Simulation summary

Within r2SCAN, orthorhombic Li2K2GeSe4 (space group C222) is found to have a formation energy of -1.13 eV/atom.
TlBi2Te2 (space group R-3m) was studied in r²SCAN+rVV10, where its volume equals 34.4 Å³/atom.
Within r²SCAN+rVV10, orthorhombic CdAs (space group Pbca) is found to have a density of 6.61 g/cm³, an energy above competing phases of -2 meV/atom and a cohesive energy of 2.34 eV/atom. In the lab, it shows a density of 6.63 g/cm³ (orthorhombic).
trigonal ScPt2Te4I (space group P3m1) was studied in r²SCAN+rVV10, where its formation energy equals -0.68 eV/atom.
tetragonal IrThSi (space group P4/nmm) was studied in r2SCAN, where its largest atomic moment equals 0.30 μB, its magnetisation equals 0.18 T, its size of the spin polarisation at Fermi level equals 5 % and its lead of parallel spins over the best other order equals 14 meV per magnetic atom.
Within r²SCAN+rVV10, trigonal NaGe2H3O (space group P-3m1) is found to have a density-of-states mass of the electrons of 0.26 mₑ, an electron mass in the lightest direction of 0.07 mₑ, an electron mass in the heaviest direction of 23.74 mₑ, an electrons' distance to the next band at their edge of 0.23 eV, a density-of-states mass of the holes of 2.11 mₑ and a hole mass in the lightest direction of 0.27 mₑ.
Rb2AgBiBr6 (space group I4/m) was studied in r²SCAN+rVV10, where its magnetic moment equals 0.00 μB/atom.
monoclinic Ga2Se5 (space group P2_1) was studied in r²SCAN+D4, where its density equals 4.72 g/cm³.
Within r2SCAN, Tb3ONSe2 (space group C2/m) (remark: 4f moments left out) is found to have a magnetic moment of 0.00 μB/atom.
Within HSE06, rhombohedral SnRbF3 (space group R3m) is found to have a computed least direct gap of 4.55 eV.
Within r²SCAN+rVV10, monoclinic RhCs3ClF5 (space group C2/m) is found to have a magnetic moment of 0.00 μB/atom.
Within r²SCAN+rVV10, sulvanite VCu3S4 is found to have a lowest optical vibration at Γ of 92 cm⁻¹ and a top vibration frequency of 459 cm⁻¹.
monoclinic Sr2NaSbS4 (space group Cm) was studied in DD-r²SCANH with spin-orbit coupling, where its excess of the least direct gap over the band gap by DD-r2SCANH equals 0.00 eV.
SnSc2C MAX phase was studied in r2SCAN, where its share of sunlight that a flat surface absorbs equals 47 %, its plasmonic quality −ε1/ε2 at 532 nm equals 0.14, its reflectance at 532 nm equals 53 %, its transmittance of daylight through a film 10 nm thick equals 33 % and its contrast of the reflectance between polarisations at 532 nm equals 23 points.
Within r2SCAN, NaZrReH6 (space group P63mc) is found to have a density of 6.58 g/cm³, an energy above competing phases of 54 meV/atom and a cohesive energy of 3.47 eV/atom.
YAlC (space group Cmcm) was studied in r²SCAN+rVV10, where its highest plasma frequency of any direction equals 4.66 eV and its difference between the highest and the lowest plasma frequency equals 2.30 eV.